{"formula": "amorphous InGaZnO4", "case": "O atom (bonded to 3 In and 2 Ga; 3.95 Å from the defect) at interstitial H (charge -1; as a hydroxyl; nearest metals Zn at 2.4 Å, Zn at 2.5 Å, In at 2.6 Å, Zn at 3.0 Å and Ga at 3.4 Å)", "xc": "LAK on r2SCAN geometries", "remark": "such values missed their lab check; a learned potential made the glass; metals trap two of the electrons, and in HSE06 such forms are almost never as stable as charge +1; the sign means little, as η is near 1", "¹⁷O NMR quadrupolar coupling parameter C_Q [MHz]": 2.69}